| Crystal | Symmetry | Functional | Volume [Å³/atom] |
|---|---|---|---|
| Cu$_{3}$Ga$_{2}$P$_{4}$ | R3m, no. 160 | r2SCAN+rVV10 | 16.9 |